compound & space group & case & theory & d$_{NN}$(Se–O) at q = +5 [angstrom] & displacement of Se from the lattice site in charge state +5 [angstrom] & d$_{NN}$(Se–O) at q = +3 [angstrom] & displacement of Se from the lattice site in charge state +3 [angstrom] & d$_{NN}$(Se–O) at q = +1 [angstrom] & displacement of Se from the lattice site in charge state +1 [angstrom] \\
\hline
rhombohedral YOF & R$\bar{3}$m & selenium-for-fluorine substitution ($\mathrm{Se_{F}}$) & DFT-r2SCAN & 1.76 & 2.25 & 1.89 & 2.16 & 1.89 & 0.66 \\